Calculated properties

α-cristobalite SiO2(101) with 4.9 single silanols per nm², band of the C-C stretch of CH bonded to two C and Hf (the lower in wavenumber of 2 such; one mode per cell) at the reacting site before the step O-Hf(C5H5)(NMe2)(OH)* + H2O → O-Hf(C5H5)(OH)2* + HNMe2 (earlier: HfCp(NMe2)3 binds at O-H and loses NMe2 as HNMe2, then H2O replaces the grafted group's NMe2 with OH, releasing HNMe2), 1.6 nm² cell by PBEsol (remark: such values missed their lab check in r2SCAN+rVV10) => harm. freq. 1134 cm^-1